| formula | system | theory | remark | ¹⁷O quadrupole coupling constant (C_Q) [MHz] |
|---|---|---|---|---|
| low-density amorphous InGaZnO4 (4.75 g/cm³) | O atom (bonded to 1 In and 2 Ga; 3.26 Å from the defect) at an O vacancy (charge +2; the missing O was bonded to 1 In, 1 Ga and 1 Zn; nearest metals Zn at 2.0 Å, In at 2.3 Å, Ga at 2.9 Å, Zn at 3.2 Å and Ga at 3.3 Å) | LAK on r2SCAN geometries | such values missed their lab check; a learned potential made the glass | 5.39 |